First-principles data

formula & system & theory & remark & result \\
\hline
formation of the CF3⁺/H⁻ ion pair in electron collisions with free CHF3 molecules & - & ωB97M-V//ωB97X-D3(BJ) & not checked against measurements & thermochemical reaction threshold ΔE(0 K) 12.68 eV \\
Si(100)-(2×1):Cl with one Cl on each dimer atom & etch step (*Si)2SiCl2 → the surface without it + SiCl2(g) (SiCl2 leaving; once the site has reacted with 1 Cl2), 1.18 nm² supercell & r2SCAN+rVV10 & this method missed its lab check on desorption; includes the strain of a crowded layer & overall reaction energy to the desorbed products 1.57 eV; product desorption energy 0.26 eV \\